Computed values

## tetragonal PdCu2In [No. 123]
r2SCAN meta-GGA results
mean atomic volume: 15 Å3/atom

## cubic PbTiO3
DFT (PBEsol) results
remark: without LO-TO splitting
maximum zone-center phonon frequency (no LO-TO splitting): 484 cm⁻¹
experiment: PbTiO3 (tetragonal, P4mm): highest zone-centre phonon 794 cm⁻¹ (single crystal, A1(LO3) mode, Raman)

## Sr2ZnS2F2 [P-4m2]
DFT-LDA results
CBM effective mass: 0.34 m₀

## delta′-NbN [P63/mmc], +0.75% uniaxial strain along [1-100]
CHGNet 0.3.0 (machine-learned potential) results
energy relative to the unstrained structure: 0.183 meV atom⁻¹
uniaxial stress σ (positive in tension): 0.690 GPa

## monoclinic WSeTe [No. 12]
optB88-vdW results
near-Fermi-level density of states (DOS, window half-width ≈ 0.2 eV): 0.261 states/eV per atom

## tetragonal Nb3MoRu2 [No. 123]
HSE06 hybrid DFT results
mean atomic volume: 16 Å3/atom

## orthorhombic Ti2TaC3 [No. 71]
r2SCAN meta-GGA results
room-temperature resistivity: 16 micro-ohm cm

## hexagonal TaSnSe2 [No. 187], -2.25% uniaxial strain along [1-100], other dimensions held
MACE-MPA-0 (machine-learned potential) results
energy relative to the unstrained structure: 4.456 meV atom⁻¹
uniaxial stress σ (positive in tension): -2.662 GPa